Simulation summary

[PBE] 8H-zinc sulphide, (10-10) biaxial strain, ε∥ = -1.5%, ε⊥ = 0: electron band mass = 0.18 m0 [experiment: unstrained ZnS (phase not stated): electron mass 0.27 m_e (300 K, zincblende and wurtzite not distinguished)]